Relaxed structures from a DFT study of the etch step (*N)2(*NH)Si(OH) + H2O(g) → (*N)(*NH)Si(OH)2 + *NH (H2O breaking the Si-N back bond (to *N), with a neighbouring group of the surface as the proton's relay) on β-Si3N4(0001) with 6.0 OH and 6.0 NH per nm²

They can include metastable forms, forms that only their symmetry keeps from distorting, and reference structures, such as a clean host or a free molecule. Many lattices were held, and may come from another functional. Learned potentials proposed many of the starting structures, and made any amorphous part.

A slab (38 H, 60 N, 10 O and 45 Si atoms), relaxed in r2SCAN+rVV10 with the first 60 atoms held:
153
Lattice="13.1581 0 0 -6.5791 11.3953 0 0 0 25" pbc="T T F"
H 10.907 0.976 6
H 6.859 1.361 6
H 1.971 1.461 6
H 4.328 4.775 6
H 0.28 5.159 6
H 8.55 5.26 6
H -2.251 8.573 6
H 6.859 8.958 6
H 1.971 9.058 6
H 4.546 1.866 6.36
H -0.657 2.727 6.36
H 9.269 3.005 6.359
H -2.033 5.664 6.36
H 5.922 6.525 6.36
H 2.689 6.803 6.359
H 4.546 9.463 6.36
H -0.657 10.323 6.36
H -3.89 10.602 6.359
N 8.772 0 7.197
Si 10.487 0.212 7.197
Si 7.731 1.379 7.197
Si 1.52 2.207 7.197
N -0.203 2.392 7.197
N 4.609 2.426 7.197
N 8.752 2.779 7.197
N 2.193 3.798 7.197
Si 3.908 4.011 7.197
Si 1.152 5.177 7.197
Si 8.099 6.006 7.197
N -1.97 6.225 7.197
N 6.376 6.191 7.197
N 2.173 6.577 7.197
N -4.386 7.597 7.197
Si -2.672 7.809 7.197
Si 7.731 8.975 7.197
Si 1.52 9.804 7.197
N -0.203 9.989 7.197
N 4.609 10.023 7.197
N -4.406 10.375 7.197
N 4.386 0 8.649
N 10.985 1.02 8.649
N 1.97 1.372 8.649
N 6.783 1.406 8.649
Si 5.059 1.591 8.649
Si -1.152 2.42 8.649
Si 9.251 3.586 8.649
N -2.193 3.799 8.649
N 4.406 4.818 8.649
N 0.203 5.205 8.649
N 8.549 5.171 8.649
Si -1.52 5.389 8.649
Si 5.427 6.218 8.649
Si 2.672 7.384 8.649
N 4.386 7.597 8.649
N -2.173 8.617 8.649
N 1.97 8.969 8.649
N 6.782 9.003 8.649
Si 5.059 9.188 8.649
Si -1.152 10.017 8.649
Si -3.908 11.183 8.649
N 8.771 0.001 10.116
Si 10.491 0.199 10.098
Si 7.741 1.393 10.098
Si 1.504 2.208 10.097
N -0.219 2.395 10.098
N 4.615 2.408 10.101
N 8.765 2.793 10.1
N 2.195 3.797 10.124
Si 3.916 3.995 10.097
Si 1.16 5.186 10.101
Si 8.084 6.006 10.1
N -1.958 6.212 10.096
N 6.36 6.196 10.096
N 2.184 6.588 10.097
N -4.386 7.595 10.121
Si -2.666 7.797 10.098
Si 7.742 8.988 10.098
Si 1.501 9.808 10.095
N -0.224 9.994 10.1
N 4.615 10.007 10.097
N -4.394 10.391 10.1
N 4.424 4.792 11.546
N -2.18 8.6 11.547
N 1.94 8.972 11.544
N 6.802 9.029 11.55
N 10.994 0.992 11.551
N 1.94 1.378 11.551
N 6.805 1.434 11.551
Si 5.085 1.586 11.563
Si -1.169 2.405 11.558
Si 9.249 3.608 11.564
N -2.19 3.799 11.635
N 0.223 5.219 11.567
N 8.514 5.173 11.555
Si -1.504 5.389 11.561
Si 5.416 6.208 11.556
Si 2.669 7.41 11.551
N 4.387 7.6 11.647
Si 5.082 9.185 11.558
Si -1.17 10 11.563
Si -3.914 11.202 11.565
N 4.386 0.003 11.662
N -2.008 6.257 12.932
Si 10.471 0.214 13.017
Si 7.743 1.362 13.017
Si 1.527 2.222 13.012
N -0.172 2.428 12.961
N 4.576 2.44 12.972
N 8.772 2.738 12.975
Si 3.906 4.017 13.01
Si 1.173 5.167 13.006
Si 8.111 6.02 13.021
N 6.407 6.237 12.96
N 2.2 6.534 12.958
Si -2.687 7.81 13.016
Si 7.731 8.96 13.02
Si 1.531 9.814 13.01
N -0.171 10.014 12.965
N 4.566 10.032 12.964
N -4.4 10.336 12.974
N 2.207 3.798 13.142
N 2.192 11.39 13.13
N 8.769 7.599 13.158
H 4.101 1.82 13.629
H 9.546 2.667 13.642
H 2.983 6.44 13.607
H 6.103 6.959 13.617
H 4.094 9.411 13.623
H -3.623 10.234 13.63
H -0.479 10.721 13.634
H -0.561 3.063 13.659
H -2.207 5.633 13.71
H 1.863 0.447 14.249
H 6.028 1.961 14.237
H 8.384 4.197 14.155
H 5.267 5.219 14.235
H 1.86 8.027 14.218
H 6.009 9.562 14.227
O 6.76 1.325 14.32
O 2.045 1.4 14.326
O 4.354 4.89 14.317
O 8.54 5.146 14.335
O -2.239 8.682 14.324
O 6.742 8.929 14.319
H -1.311 8.961 14.269
O 2.054 8.975 14.31
O 10.884 1.046 14.35
H 11.782 1.401 14.366
O 0.264 5.184 14.392
H 0.798 4.849 15.124
O -2.114 4.003 15.172
H -1.397 4.653 15.204
H 10.232 4.49 15.372

A slab (38 H, 60 N, 10 O and 45 Si atoms), relaxed in r2SCAN+rVV10 with the first 60 atoms held:
153
Lattice="13.1581 0 0 -6.5791 11.3953 0 0 0 25" pbc="T T F"
H 10.907 0.976 6
H 6.859 1.361 6
H 1.971 1.461 6
H 4.328 4.775 6
H 0.28 5.159 6
H 8.55 5.26 6
H -2.251 8.573 6
H 6.859 8.958 6
H 1.971 9.058 6
H 4.546 1.866 6.36
H -0.657 2.727 6.36
H 9.269 3.005 6.359
H -2.033 5.664 6.36
H 5.922 6.525 6.36
H 2.689 6.803 6.359
H 4.546 9.463 6.36
H -0.657 10.323 6.36
H -3.89 10.602 6.359
N 8.772 0 7.197
Si 10.487 0.212 7.197
Si 7.731 1.379 7.197
Si 1.52 2.207 7.197
N -0.203 2.392 7.197
N 4.609 2.426 7.197
N 8.752 2.779 7.197
N 2.193 3.798 7.197
Si 3.908 4.011 7.197
Si 1.152 5.177 7.197
Si 8.099 6.006 7.197
N -1.97 6.225 7.197
N 6.376 6.191 7.197
N 2.173 6.577 7.197
N -4.386 7.597 7.197
Si -2.672 7.809 7.197
Si 7.731 8.975 7.197
Si 1.52 9.804 7.197
N -0.203 9.989 7.197
N 4.609 10.023 7.197
N -4.406 10.375 7.197
N 4.386 0 8.649
N 10.985 1.02 8.649
N 1.97 1.372 8.649
N 6.783 1.406 8.649
Si 5.059 1.591 8.649
Si -1.152 2.42 8.649
Si 9.251 3.586 8.649
N -2.193 3.799 8.649
N 4.406 4.818 8.649
N 0.203 5.205 8.649
N 8.549 5.171 8.649
Si -1.52 5.389 8.649
Si 5.427 6.218 8.649
Si 2.672 7.384 8.649
N 4.386 7.597 8.649
N -2.173 8.617 8.649
N 1.97 8.969 8.649
N 6.782 9.003 8.649
Si 5.059 9.188 8.649
Si -1.152 10.017 8.649
Si -3.908 11.183 8.649
N 8.769 -0.001 10.11
Si 10.488 0.2 10.104
Si 7.747 1.393 10.095
Si 1.506 2.209 10.09
N -0.214 2.383 10.092
N 4.623 2.412 10.1
N 8.763 2.796 10.101
Si 3.918 3.994 10.092
Si 1.157 5.191 10.107
Si 8.087 6.007 10.103
N -1.969 6.211 10.098
N 6.357 6.194 10.099
N 2.186 6.585 10.098
N 8.766 7.598 10.112
Si -2.671 7.799 10.096
Si 7.735 8.987 10.099
Si 1.504 9.806 10.096
N -0.221 9.992 10.098
N 4.609 10.007 10.098
N -4.399 10.393 10.098
N 2.198 3.798 10.165
N 2 1.388 11.529
Si -1.17 2.399 11.548
N 4.416 4.804 11.543
N 0.216 5.194 11.544
N -2.208 8.626 11.534
N 1.94 8.969 11.544
N 6.789 9.029 11.545
N 10.981 0.998 11.557
N 6.813 1.431 11.551
Si 5.1 1.58 11.552
Si 9.25 3.612 11.566
N -2.19 3.792 11.636
N 8.524 5.18 11.557
Si -1.51 5.386 11.567
Si 5.42 6.228 11.56
Si 2.651 7.397 11.566
Si 5.066 9.191 11.566
Si -1.163 9.992 11.561
Si -3.892 11.187 11.556
N 4.401 0.003 11.663
N 4.373 7.599 11.664
N -0.135 2.374 12.901
N -1.989 6.289 12.921
Si 10.49 0.233 13.047
Si 7.753 1.357 13.017
Si 1.516 2.137 12.985
N 4.59 2.449 12.955
N 8.757 2.745 12.971
Si 3.976 4.033 13
Si 8.126 6.021 13.032
N 6.407 6.225 12.966
N 2.147 6.509 12.953
Si -2.695 7.82 13.007
Si 7.723 8.968 13.012
Si 1.539 9.816 13.009
N -0.164 10.003 12.962
N 4.557 10.038 12.971
N -4.411 10.35 12.967
Si 1.006 5.228 13.082
N 8.761 7.613 13.129
N 2.2 11.391 13.12
N 2.215 3.787 13.303
H 4.14 1.829 13.628
H 6.113 6.955 13.618
H 4.097 9.415 13.635
H -3.641 10.245 13.631
H -0.484 10.694 13.641
H -0.543 2.779 13.738
H 9.484 2.783 13.685
H 2.876 6.476 13.664
H -1.708 5.855 13.799
H 6.022 9.589 14.243
O 6.775 1.315 14.328
O 2.068 1.41 14.337
H 6.075 1.984 14.285
H 2.173 3.801 14.336
H 8.401 4.268 14.319
O 4.372 4.868 14.338
H 5.273 5.239 14.271
H 1.773 8.067 14.32
O -2.254 8.69 14.318
H -1.317 8.941 14.288
O 6.744 8.94 14.318
O 2.056 8.993 14.323
H 1.847 0.464 14.357
O 10.998 0.933 14.404
O 0.127 5.088 14.362
O 8.555 5.221 14.377
H 11.164 1.87 14.634
H -1.022 4.192 14.858
O -1.783 3.538 15.062
H -1.974 3.642 16

A slab (38 H, 60 N, 10 O and 45 Si atoms), relaxed in r2SCAN+rVV10 with the first 60 atoms held:
153
Lattice="13.1581 0 0 -6.5791 11.3953 0 0 0 25" pbc="T T F"
H 10.907 0.976 6
H 6.859 1.361 6
H 1.971 1.461 6
H 4.328 4.775 6
H 0.28 5.159 6
H 8.55 5.26 6
H -2.251 8.573 6
H 6.859 8.958 6
H 1.971 9.058 6
H 4.546 1.866 6.36
H -0.657 2.727 6.36
H 9.269 3.005 6.359
H -2.033 5.664 6.36
H 5.922 6.525 6.36
H 2.689 6.803 6.359
H 4.546 9.463 6.36
H -0.657 10.323 6.36
H -3.89 10.602 6.359
N 8.772 0 7.197
Si 10.487 0.212 7.197
Si 7.731 1.379 7.197
Si 1.52 2.207 7.197
N -0.203 2.392 7.197
N 4.609 2.426 7.197
N 8.752 2.779 7.197
N 2.193 3.798 7.197
Si 3.908 4.011 7.197
Si 1.152 5.177 7.197
Si 8.099 6.006 7.197
N -1.97 6.225 7.197
N 6.376 6.191 7.197
N 2.173 6.577 7.197
N -4.386 7.597 7.197
Si -2.672 7.809 7.197
Si 7.731 8.975 7.197
Si 1.52 9.804 7.197
N -0.203 9.989 7.197
N 4.609 10.023 7.197
N -4.406 10.375 7.197
N 4.386 0 8.649
N 10.985 1.02 8.649
N 1.97 1.372 8.649
N 6.783 1.406 8.649
Si 5.059 1.591 8.649
Si -1.152 2.42 8.649
Si 9.251 3.586 8.649
N -2.193 3.799 8.649
N 4.406 4.818 8.649
N 0.203 5.205 8.649
N 8.549 5.171 8.649
Si -1.52 5.389 8.649
Si 5.427 6.218 8.649
Si 2.672 7.384 8.649
N 4.386 7.597 8.649
N -2.173 8.617 8.649
N 1.97 8.969 8.649
N 6.782 9.003 8.649
Si 5.059 9.188 8.649
Si -1.152 10.017 8.649
Si -3.908 11.183 8.649
N 8.774 0 10.117
Si 10.495 0.198 10.099
Si 7.746 1.393 10.096
Si 1.501 2.206 10.094
N -0.218 2.391 10.096
N 4.619 2.41 10.1
N 8.765 2.793 10.1
Si 3.917 3.994 10.094
Si 1.16 5.187 10.102
Si 8.087 6.006 10.103
N -1.969 6.212 10.098
N 6.357 6.191 10.099
N 2.188 6.585 10.097
N 8.766 7.597 10.112
Si -2.671 7.8 10.097
Si 7.737 8.986 10.097
Si 1.504 9.807 10.097
N -0.221 9.994 10.099
N 4.612 10.004 10.099
N -4.401 10.394 10.098
N 2.199 3.793 10.161
N 11.005 0.991 11.55
N 1.953 1.377 11.547
N 6.807 1.427 11.549
N 4.412 4.8 11.546
N 0.221 5.191 11.537
N -2.209 8.624 11.536
N 1.943 8.97 11.545
N 6.794 9.026 11.546
Si 5.092 1.58 11.555
Si -1.17 2.412 11.558
Si 9.249 3.609 11.567
N -2.192 3.797 11.638
N 8.524 5.175 11.554
Si -1.506 5.394 11.568
Si 5.422 6.219 11.562
Si 2.657 7.399 11.563
Si 5.075 9.186 11.564
Si -1.17 9.994 11.56
Si -3.904 11.189 11.562
N 4.391 0.004 11.661
N 4.379 7.597 11.665
N -1.968 6.285 12.932
Si 10.474 0.225 13.019
Si 7.741 1.357 13.016
Si 1.507 2.158 13.01
N -0.168 2.439 12.964
N 4.574 2.444 12.955
N 8.761 2.732 12.966
Si 3.953 4.027 13.005
Si 8.133 6.009 13.035
N 6.415 6.223 12.964
N 2.162 6.514 12.955
Si -2.683 7.808 13.014
Si 7.731 8.95 13.012
Si 1.534 9.812 13.011
N -0.166 10.008 12.958
N 4.567 10.041 12.971
N -4.403 10.333 12.971
Si 1.026 5.227 13.067
N -4.387 7.598 13.13
N 2.198 11.39 13.139
N 2.208 3.789 13.315
H 4.119 1.824 13.626
H 9.52 2.669 13.647
H -0.427 3.216 13.593
H 2.913 6.448 13.641
H 6.121 6.951 13.619
H 4.1 9.42 13.633
H -3.62 10.21 13.618
H -0.488 10.694 13.642
H -1.56 5.88 13.784
H 1.897 0.397 14.235
H 5.288 5.236 14.231
H 6.022 9.559 14.24
O 10.923 1.095 14.322
O 6.763 1.308 14.324
O 2.058 1.355 14.312
H 11.825 1.448 14.253
H 6.06 1.973 14.29
H 8.408 4.234 14.287
O 4.383 4.879 14.325
O 0.072 5.089 14.302
H 1.809 8.044 14.272
O -2.254 8.691 14.32
H -1.317 8.937 14.307
O 6.747 8.915 14.314
O 2.055 8.982 14.318
H 2.179 3.81 14.409
O 8.563 5.187 14.364
H 0.965 4.533 15.592
O 1.729 3.995 15.951
H 2.276 4.587 16.476

A slab (38 H, 60 N, 10 O and 45 Si atoms), relaxed in r2SCAN+rVV10 with the first 60 atoms held:
153
Lattice="13.1581 0 0 -6.5791 11.3953 0 0 0 25" pbc="T T F"
H 10.907 0.976 6
H 6.859 1.361 6
H 1.971 1.461 6
H 4.328 4.775 6
H 0.28 5.159 6
H 8.55 5.26 6
H -2.251 8.573 6
H 6.859 8.958 6
H 1.971 9.058 6
H 4.546 1.866 6.36
H -0.657 2.727 6.36
H 9.269 3.005 6.359
H -2.033 5.664 6.36
H 5.922 6.525 6.36
H 2.689 6.803 6.359
H 4.546 9.463 6.36
H -0.657 10.323 6.36
H -3.89 10.602 6.359
N 8.772 0 7.197
Si 10.487 0.212 7.197
Si 7.731 1.379 7.197
Si 1.52 2.207 7.197
N -0.203 2.392 7.197
N 4.609 2.426 7.197
N 8.752 2.779 7.197
N 2.193 3.798 7.197
Si 3.908 4.011 7.197
Si 1.152 5.177 7.197
Si 8.099 6.006 7.197
N -1.97 6.225 7.197
N 6.376 6.191 7.197
N 2.173 6.577 7.197
N -4.386 7.597 7.197
Si -2.672 7.809 7.197
Si 7.731 8.975 7.197
Si 1.52 9.804 7.197
N -0.203 9.989 7.197
N 4.609 10.023 7.197
N -4.406 10.375 7.197
N 4.386 0 8.649
N 10.985 1.02 8.649
N 1.97 1.372 8.649
N 6.783 1.406 8.649
Si 5.059 1.591 8.649
Si -1.152 2.42 8.649
Si 9.251 3.586 8.649
N -2.193 3.799 8.649
N 4.406 4.818 8.649
N 0.203 5.205 8.649
N 8.549 5.171 8.649
Si -1.52 5.389 8.649
Si 5.427 6.218 8.649
Si 2.672 7.384 8.649
N 4.386 7.597 8.649
N -2.173 8.617 8.649
N 1.97 8.969 8.649
N 6.782 9.003 8.649
Si 5.059 9.188 8.649
Si -1.152 10.017 8.649
Si -3.908 11.183 8.649
Si 10.493 0.196 10.096
Si 7.741 1.388 10.098
Si 1.504 2.208 10.1
N -0.22 2.398 10.095
N 4.617 2.411 10.099
N 8.763 2.79 10.096
N 2.193 3.797 10.124
Si 3.914 3.997 10.099
Si 1.162 5.189 10.098
Si 8.081 6.01 10.097
N -1.963 6.21 10.097
N 6.355 6.194 10.101
N 2.187 6.59 10.1
N -4.386 7.598 10.118
Si -2.665 7.797 10.099
Si 7.741 8.989 10.098
Si 1.504 9.804 10.098
N -0.221 9.993 10.099
N 4.615 10.004 10.1
N -4.393 10.39 10.101
N 2.195 11.393 10.117
N 11 0.993 11.544
N 8.516 5.175 11.547
N 4.388 0.002 11.643
N 1.934 1.375 11.557
N 6.806 1.424 11.553
Si 5.085 1.588 11.562
Si -1.173 2.411 11.55
Si 9.243 3.61 11.554
N -2.197 3.804 11.642
N 4.408 4.791 11.554
N 0.223 5.229 11.55
Si -1.499 5.386 11.558
Si 5.41 6.199 11.565
Si 2.664 7.403 11.564
N -2.162 8.591 11.551
N 1.937 8.971 11.551
N 6.804 9.029 11.552
Si 5.082 9.182 11.564
Si -1.166 10.004 11.562
Si -3.909 11.204 11.564
N 4.386 7.596 11.662
Si 10.478 0.22 13.012
Si 7.748 1.364 13.014
Si 1.512 2.22 13.017
N 4.577 2.442 12.96
N -0.184 2.452 12.951
N 8.773 2.737 12.96
Si 3.892 4.004 13.021
Si 1.153 5.156 13.02
Si 8.113 6.016 13.014
N -2.015 6.235 12.964
N 6.408 6.217 12.971
N 2.183 6.527 12.97
Si -2.685 7.814 13.018
Si 7.74 8.959 13.019
Si 1.53 9.82 13.016
N -0.173 10.028 12.97
N 4.572 10.037 12.97
N -4.39 10.336 12.978
N 8.783 -0.001 13.133
N -4.385 7.596 13.14
N 2.19 3.79 13.165
H 9.547 2.645 13.621
H -0.493 3.165 13.613
H -2.485 5.613 13.624
H 2.957 6.433 13.631
H 6.105 6.935 13.631
H 4.094 9.418 13.628
H -3.617 10.264 13.647
H -0.5 10.733 13.636
H 4.267 1.797 13.693
H 1.759 0.376 14.116
H 11.853 1.414 14.228
H 8.454 4.23 14.23
H 5.268 5.19 14.241
H -0.564 5.765 14.233
H 1.865 8.036 14.241
H 6.019 9.557 14.232
O 10.939 1.092 14.313
O 1.898 1.325 14.33
H 6.055 1.915 14.326
O 4.352 4.874 14.326
O 0.167 5.128 14.32
O 8.638 5.181 14.315
O -2.23 8.659 14.332
O 6.755 8.926 14.32
H -1.332 9.022 14.253
O 2.054 8.987 14.319
O 6.824 1.327 14.353
O 4.276 0.423 15.176
H 3.414 0.794 15.418
H 4.804 0.377 15.979

A slab (38 H, 60 N, 10 O and 45 Si atoms), relaxed in r2SCAN+rVV10 with the first 60 atoms held:
153
Lattice="13.1581 0 0 -6.5791 11.3953 0 0 0 25" pbc="T T F"
H 10.907 0.976 6
H 6.859 1.361 6
H 1.971 1.461 6
H 4.328 4.775 6
H 0.28 5.159 6
H 8.55 5.26 6
H -2.251 8.573 6
H 6.859 8.958 6
H 1.971 9.058 6
H 4.546 1.866 6.36
H -0.657 2.727 6.36
H 9.269 3.005 6.359
H -2.033 5.664 6.36
H 5.922 6.525 6.36
H 2.689 6.803 6.359
H 4.546 9.463 6.36
H -0.657 10.323 6.36
H -3.89 10.602 6.359
N 8.772 0 7.197
Si 10.487 0.212 7.197
Si 7.731 1.379 7.197
Si 1.52 2.207 7.197
N -0.203 2.392 7.197
N 4.609 2.426 7.197
N 8.752 2.779 7.197
N 2.193 3.798 7.197
Si 3.908 4.011 7.197
Si 1.152 5.177 7.197
Si 8.099 6.006 7.197
N -1.97 6.225 7.197
N 6.376 6.191 7.197
N 2.173 6.577 7.197
N -4.386 7.597 7.197
Si -2.672 7.809 7.197
Si 7.731 8.975 7.197
Si 1.52 9.804 7.197
N -0.203 9.989 7.197
N 4.609 10.023 7.197
N -4.406 10.375 7.197
N 4.386 0 8.649
N 10.985 1.02 8.649
N 1.97 1.372 8.649
N 6.783 1.406 8.649
Si 5.059 1.591 8.649
Si -1.152 2.42 8.649
Si 9.251 3.586 8.649
N -2.193 3.799 8.649
N 4.406 4.818 8.649
N 0.203 5.205 8.649
N 8.549 5.171 8.649
Si -1.52 5.389 8.649
Si 5.427 6.218 8.649
Si 2.672 7.384 8.649
N 4.386 7.597 8.649
N -2.173 8.617 8.649
N 1.97 8.969 8.649
N 6.782 9.003 8.649
Si 5.059 9.188 8.649
Si -1.152 10.017 8.649
Si -3.908 11.183 8.649
N 8.777 0.011 10.122
Si 10.501 0.21 10.11
Si 7.737 1.397 10.099
Si 1.503 2.212 10.084
N -0.218 2.402 10.113
N 4.622 2.416 10.095
N 8.767 2.792 10.1
Si 3.911 3.998 10.107
Si 1.16 5.196 10.107
Si 8.079 5.995 10.101
N -1.968 6.204 10.097
N 6.351 6.173 10.107
N 2.191 6.592 10.096
N 8.769 7.583 10.119
Si -2.669 7.791 10.094
Si 7.741 8.972 10.092
Si 1.512 9.816 10.093
N -0.214 9.991 10.096
N 4.619 10.013 10.1
N -4.379 10.354 10.082
N 2.189 3.801 10.151
N 2.003 1.314 11.432
N 6.789 1.444 11.549
Si 2.688 7.425 11.541
N -2.162 8.586 11.546
N 1.956 8.985 11.539
N 6.807 9.028 11.546
Si -3.884 11.156 11.533
N 11.016 0.998 11.573
Si 5.066 1.585 11.56
Si -1.119 2.402 11.605
Si 9.255 3.598 11.563
N 4.374 4.791 11.579
N 8.526 5.167 11.551
N 0.22 5.265 11.563
Si -1.507 5.381 11.558
Si 5.403 6.189 11.572
N 4.404 7.605 11.645
Si 5.091 9.192 11.561
Si -1.148 9.988 11.563
N -2.183 3.791 11.656
N -2.172 11.376 11.663
H 2.358 1.943 12.143
N 4.468 2.423 12.947
N 2.228 6.57 12.947
Si 10.465 0.216 13.028
Si 7.721 1.361 13.012
N 8.755 2.732 12.97
Si 1.141 5.264 13.036
Si 8.114 6.014 13.012
N -2.034 6.234 12.965
N 6.411 6.207 12.97
Si -2.695 7.82 13.012
Si 7.731 8.959 13.016
Si 1.545 9.813 13.011
N -0.159 9.993 12.972
N 4.575 10.041 12.973
N -4.399 10.335 12.964
N 8.763 0.003 13.121
N -0.269 2.491 13.114
Si 3.832 4.017 13.06
N 8.768 7.597 13.135
N 2.125 3.879 13.34
H 3.979 1.788 13.583
H 9.515 2.638 13.646
H -2.532 5.615 13.609
H 2.998 6.47 13.608
H 6.104 6.914 13.64
H 4.115 9.414 13.635
H -3.645 10.256 13.649
H -0.467 10.708 13.634
H -0.965 2.966 13.692
H 1.801 0.461 13.899
Si 1.162 2.642 14.091
H -0.653 5.939 14.096
H 5.976 1.933 14.232
H 5.317 5.148 14.218
O 2.059 1.312 14.315
O 6.724 1.316 14.303
H 8.447 4.24 14.252
O 4.395 4.861 14.339
O 8.649 5.189 14.316
O 0.15 5.422 14.328
H 1.892 8.051 14.27
O -2.231 8.677 14.318
O 6.751 8.911 14.318
H -1.311 8.984 14.251
O 2.085 9.001 14.32
H 6.026 9.554 14.255
O 10.832 1.036 14.393
H 11.766 1.222 14.545
O 0.632 3.034 15.577
H 0.354 3.956 15.659

A slab (38 H, 60 N, 10 O and 45 Si atoms), relaxed in r2SCAN+rVV10 with the first 60 atoms held:
153
Lattice="13.1581 0 0 -6.5791 11.3953 0 0 0 25" pbc="T T F"
H 10.907 0.976 6
H 6.859 1.361 6
H 1.971 1.461 6
H 4.328 4.775 6
H 0.28 5.159 6
H 8.55 5.26 6
H -2.251 8.573 6
H 6.859 8.958 6
H 1.971 9.058 6
H 4.546 1.866 6.36
H -0.657 2.727 6.36
H 9.269 3.005 6.359
H -2.033 5.664 6.36
H 5.922 6.525 6.36
H 2.689 6.803 6.359
H 4.546 9.463 6.36
H -0.657 10.323 6.36
H -3.89 10.602 6.359
N 8.772 0 7.197
Si 10.487 0.212 7.197
Si 7.731 1.379 7.197
Si 1.52 2.207 7.197
N -0.203 2.392 7.197
N 4.609 2.426 7.197
N 8.752 2.779 7.197
N 2.193 3.798 7.197
Si 3.908 4.011 7.197
Si 1.152 5.177 7.197
Si 8.099 6.006 7.197
N -1.97 6.225 7.197
N 6.376 6.191 7.197
N 2.173 6.577 7.197
N -4.386 7.597 7.197
Si -2.672 7.809 7.197
Si 7.731 8.975 7.197
Si 1.52 9.804 7.197
N -0.203 9.989 7.197
N 4.609 10.023 7.197
N -4.406 10.375 7.197
N 4.386 0 8.649
N 10.985 1.02 8.649
N 1.97 1.372 8.649
N 6.783 1.406 8.649
Si 5.059 1.591 8.649
Si -1.152 2.42 8.649
Si 9.251 3.586 8.649
N -2.193 3.799 8.649
N 4.406 4.818 8.649
N 0.203 5.205 8.649
N 8.549 5.171 8.649
Si -1.52 5.389 8.649
Si 5.427 6.218 8.649
Si 2.672 7.384 8.649
N 4.386 7.597 8.649
N -2.173 8.617 8.649
N 1.97 8.969 8.649
N 6.782 9.003 8.649
Si 5.059 9.188 8.649
Si -1.152 10.017 8.649
Si -3.908 11.183 8.649
N 8.777 0.009 10.131
Si 10.501 0.212 10.11
Si 7.74 1.399 10.097
Si 1.508 2.21 10.082
N -0.214 2.392 10.113
N 4.631 2.419 10.096
N 8.769 2.792 10.1
N 2.194 3.796 10.143
Si 3.913 3.998 10.103
Si 1.158 5.187 10.11
Si 8.079 5.994 10.104
N -1.964 6.209 10.099
N 6.349 6.175 10.106
N 2.185 6.59 10.096
N 8.764 7.582 10.116
Si -2.674 7.793 10.093
Si 7.739 8.972 10.094
Si 1.51 9.814 10.094
N -0.214 9.988 10.097
N 4.616 10.014 10.1
N -4.384 10.357 10.082
N 2.043 1.322 11.423
N 6.796 1.44 11.55
Si 2.677 7.413 11.545
N -2.205 8.614 11.535
N 1.953 8.98 11.542
N 6.802 9.035 11.547
Si -3.874 11.153 11.53
N 11.006 1.003 11.582
Si 5.074 1.584 11.555
Si -1.113 2.411 11.605
Si 9.265 3.607 11.56
N -2.176 3.788 11.64
N 4.376 4.793 11.574
N 0.224 5.222 11.567
N 8.525 5.168 11.554
Si -1.505 5.386 11.568
Si 5.407 6.192 11.571
N 4.395 7.6 11.649
Si 5.085 9.185 11.556
Si -1.158 9.982 11.558
N -2.164 11.38 11.664
H 2.452 1.959 12.095
N 4.491 2.427 12.948
N -2.018 6.275 12.917
Si 10.448 0.201 13.004
Si 7.723 1.365 13.008
N 8.762 2.729 12.96
Si 3.836 4.015 13.045
Si 1.119 5.245 13.05
Si 8.131 6.014 13.026
N 6.415 6.213 12.965
N 2.202 6.561 12.952
Si -2.698 7.815 13.007
Si 7.728 8.969 13.017
Si 1.527 9.799 13.011
N -0.169 9.98 12.967
N 4.554 10.029 12.969
N -4.392 10.345 12.97
N -0.232 2.384 13.085
N 8.759 7.609 13.14
N 2.171 11.386 13.147
N 2.128 3.849 13.304
H 4.001 1.791 13.582
H 9.522 2.683 13.636
H 2.971 6.465 13.616
H 6.111 6.927 13.629
H 4.08 9.392 13.612
H -3.614 10.218 13.621
H -0.493 10.678 13.638
H -0.956 2.219 13.793
H -1.828 5.812 13.8
H 1.908 0.438 13.934
Si 1.186 2.582 14.003
H 5.985 1.952 14.216
H 5.299 5.175 14.192
H 6.01 9.587 14.209
O 10.907 1.055 14.348
O 6.737 1.34 14.312
H 8.389 4.237 14.257
O 4.385 4.862 14.332
O 0.143 5.415 14.345
H 1.862 8.042 14.271
O -2.249 8.675 14.323
H -1.312 8.921 14.288
O 6.738 8.949 14.314
O 2.066 8.991 14.327
O 2.132 1.305 14.351
O 8.582 5.183 14.351
H 0.246 4.735 15.038
H 10.4 0.846 15.139
O 0.589 3.058 15.483
H 1.092 2.738 16.237
